- the reaction Ti(Cp)* → Ti* + (Cp)* on Al-terminated Al3Ti(110): r2SCAN+rVV10//rev-vdW-DF2 (remark: the same calculation in rev-vdW-DF2 missed its lab check) activation barrier from the adsorbed reactant 2.59 eV
- bare (110)-oriented molybdenum surface, C atom (in C8H10O2Ru; bonded to 3 H and C; one of 2 alike) of reacted tricarbonyl(2,3-dimethylbutadiene)ruthenium (split into C8H10O2Ru (on Mo) and CO (on Mo)), coverage 0.89 per nm²: r2SCAN ΔSCF on r2SCAN+rVV10 geometries (remark: not checked against measurements; other products may be lower; the hole is probably overscreened in this small cell; a charge-transfer final state, so the main line may lie higher) core-level C 1s binding-energy shift (relative to C bonded to 3 H and C in gaseous Ru(dmbd)(CO)3, after adding the adsorbate-free surface's work function) -1.25 eV, final-state (screening) part of the C 1s shift (relative to C bonded to 3 H and C in gaseous Ru(dmbd)(CO)3, after adding the adsorbate-free surface's work function) -1.48 eV
- reaction Ti(N(CH3)2)2(NH2)Cl* → Ti(N(CH3)2)2(NH2)* + Cl* on N/Ti-terminated TiN(100): harmonic transition-state theory on rev-vdW-DF2 (remark: this method missed its lab check on barriers) log10 of the forward rate constant in s⁻¹ (200 °C) 3.8, log10 of the forward rate constant in s⁻¹ (300 °C) 5.8, log10 of the forward rate constant in s⁻¹ (400 °C) 7.1
- gas-phase dissociative electron attachment e⁻ + RhCp(CO)(N2) → RhCp(N2)⁻ + CO: B2GP-PLYP-D3(BJ)//ωB97X-D3(BJ) (remark: not checked against measurements) thermochemical threshold energy at 0 K 1.17 eV
- shorted FeCAP made of (001)-oriented Pca21 Hf0.5Zr0.5O2 and W(110) electrodes, 8 cation planes thick, ordered alloy, bcc W strained to fit the film, abrupt single-domain model, polarization counted from cubic fluorite, with 1/2 O added and 1/2 H added for each outermost cation at its top interface, polarized toward the top interface: PBEsol with a finer k-mesh on r2SCAN+rVV10 geometries (remark: the same calculation in HSE06 missed its lab check) electron barrier (interface that the polarization points away from) 1.32 eV, electron barrier (interface that the polarization points toward) 1.40 eV, hole barrier (interface that the polarization points away from) 2.72 eV, hole barrier (interface that the polarization points toward) 2.65 eV
- CH2CH(a) → CH2(a) + CH(a) at the Si-terminated NiSi2(111) surface: harmonic transition-state theory on optB88-vdW//rev-vdW-DF2 (remark: the same calculation in rev-vdW-DF2 missed its lab check on barriers) log10 of the forward rate constant in s⁻¹ (200 °C) -8.1, log10 of the forward rate constant in s⁻¹ (300 °C) -4.6, log10 of the forward rate constant in s⁻¹ (400 °C) -2.1, log10 of the backward rate constant in s⁻¹ (300 °C, per site at unit coverages) 4.6
- substitutional B on Si sites at the (101) twin boundary in C54 TiSi2, 2.49 solute atoms per nm², with a the shortest axis and c the longest: PBEsol + Landauer transport (remark: the same calculation in r2SCAN missed its lab check on pure metals' clean boundaries; may not be converged) specific resistance added to the clean boundary's -0.041 fΩ m², specific resistance 0.929 fΩ m², mean electron reflection probability 37.4 %, Landauer conductance per area 0.4026 ×10¹⁵ S/m²
- amorphous InGaZnO4 quenched at 3 K/ps, Zn atom (neighbours O at 1.87, 1.98, 2.02 and 2.43 Å; H at 1.70 Å; nearest metal Zn at 2.80 Å; 1.7 Å from the defect) at an O vacancy holding one H (charge 0; as H on metal; the missing O was bonded to 2 In, 1 Ga and 1 Zn; nearest metals In at 1.6 Å, Ga at 2.3 Å, Zn at 2.3 Å, In at 2.4 Å and Ga at 3.4 Å): LAK on r2SCAN geometries (remark: a learned potential made the glass; it may ionize in a larger cell; this form is never the stable one in HSE06) net s spin on the atom (in its PAW sphere) 0.005 electrons, net p spin on the atom (in its PAW sphere) 0.009 electrons, net d spin on the atom (in its PAW sphere) 0.005 electrons